compound	space group	case	method	result
TiZrSSe₃	No. 156	on the lattice of TiPtSSe3	r2SCAN+rVV10	average nearest-neighbor distance 2.558 Å; average distance from the Zr site to its 6 nearest neighbors 2.591 Å
Ba3SSe2	Immm	on the lattice of Sr3SSe2	PBEsol	average nearest-neighbor distance 3.033 Å; average distance from the Ba site to its 6 nearest neighbors 3.059 Å
CuP	No. 63	on the lattice of RuP	PBEsol	average nearest-neighbor distance 2.301 Å; average distance from the Cu site to its 5 nearest neighbors 2.398 Å
disilver trioxide	No. 43	-3% biaxial strain in the (100) plane, other dimensions held	HSE06	average nearest-neighbor distance 1.948 Å; min. Ag–1NN distance 1.932 Å; longest Ag–X distance (X = first-shell neighbor) 2.020 Å
TaVGa	No. 74	+1% biaxial strain in the (100) plane, other dimensions held	r2SCAN	average nearest-neighbor distance 2.650 Å; min. V–1NN distance 2.472 Å; longest V–X distance (X = first-shell neighbor) 2.551 Å
Pb₃SiGe₄	No. 38	on the lattice of Sn3SiGe4	r2SCAN	average nearest-neighbor distance 2.518 Å; average distance from the Pb site to its 4 nearest neighbors 2.696 Å
LiCa₂AsO	No. 123	on the lattice of LiCa2PO	HSE06	average nearest-neighbor distance 2.338 Å; average distance from the As site to its 12 nearest neighbors 3.135 Å
RhCu	No. 99	on the lattice of PtCu	r2SCAN	average nearest-neighbor distance 2.607 Å; average distance from the Rh site to its 12 nearest neighbors 2.686 Å
CuIn	No. 2	on the lattice of AuIn	PBEsol	average nearest-neighbor distance 2.785 Å; average distance from the Cu site to its 9 nearest neighbors 2.854 Å
KAgF₂	No. 194	+3% biaxial strain in the (11-20) plane, other dimensions held	r2SCAN	average nearest-neighbor distance 2.568 Å; min. F–1NN distance 2.546 Å; longest F–X distance (X = first-shell neighbor) 3.006 Å
Cd₃PbSe₄	No. 47	on the lattice of Ca3PbSe4	r2SCAN	average nearest-neighbor distance 2.944 Å; average distance from the Cd site to its 6 nearest neighbors 2.980 Å
rhodium monoboride	No. 187	-	r2SCAN	average nearest-neighbor distance 2.188 Å; lattice parameter a 2.969 Å; lattice parameter c 2.718 Å; average distance from the Rh site to its 6 nearest neighbors 2.188 Å
InGa3AlN5	R3m	+1.6% biaxial strain in the (0001) plane, other dimensions held	HSE06	average nearest-neighbor distance 1.955 Å; min. Ga–1NN distance 1.930 Å; longest Ga–X distance (X = first-shell neighbor) 1.997 Å
Ti₄PdInC₂	No. 187	on the lattice of Ti4CuInC2	r2SCAN	average nearest-neighbor distance 2.301 Å; average distance from the Pd site to its 12 nearest neighbors 2.910 Å
Sr₃Zn₂P₄	No. 12	on the lattice of Ba3Zn2P4	r2SCAN	average nearest-neighbor distance 2.708 Å; average distance from the Sr site to its 12 nearest neighbors 3.429 Å
InGa₆P₇	No. 119	on the lattice of InGa6As7	r2SCAN	average nearest-neighbor distance 2.471 Å; average distance from the P site to its 4 nearest neighbors 2.482 Å
zinc-blende cadmium telluride	-	+3% shear strain between [001] and [110]	HSE06	average nearest-neighbor distance 2.833 Å; min. Te–1NN distance 2.833 Å; longest Te–X distance (X = first-shell neighbor) 2.852 Å
AgAuBr₂Cl₂	No. 2	-4.5% biaxial strain in the (001) plane, other dimensions held	r2SCAN+D3(BJ)	average nearest-neighbor distance 2.410 Å; min. Au–1NN distance 2.305 Å; longest Au–X distance (X = first-shell neighbor) 2.452 Å
Ba₂YSbO₆	No. 148	on the lattice of Ba2BiSbO6	PBEsol	average nearest-neighbor distance 2.234 Å; average distance from the Y site to its 6 nearest neighbors 2.250 Å
HfAgGa₂	No. 123	on the lattice of NbAgGa2	r2SCAN	average nearest-neighbor distance 2.801 Å; average distance from the Hf site to its 12 nearest neighbors 2.842 Å
S	P3221	+2.4% shear strain between [1-100] and [11-20]	HSE06+D3	average nearest-neighbor distance 2.041 Å; min. S–1NN distance 2.039 Å; longest S–X distance (X = first-shell neighbor) 2.044 Å
Ag2HgGeSe2Te2	Fmm2	+3% uniaxial strain along [100], other dimensions held	r2SCAN	average nearest-neighbor distance 2.575 Å; min. Se–1NN distance 2.406 Å; longest Se–X distance (X = first-shell neighbor) 2.917 Å
ZrPtGe	F-43m	-4.5% biaxial strain in the (001) plane, other dimensions held	r2SCAN	average nearest-neighbor distance 2.592 Å; min. Pt–1NN distance 2.592 Å; longest Pt–X distance (X = first-shell neighbor) 2.592 Å
MgNaAgSnS₄	No. 82	+2.4% uniaxial strain along [001], other dimensions held	r2SCAN	average nearest-neighbor distance 2.487 Å; min. S–1NN distance 2.419 Å; longest S–X distance (X = first-shell neighbor) 2.713 Å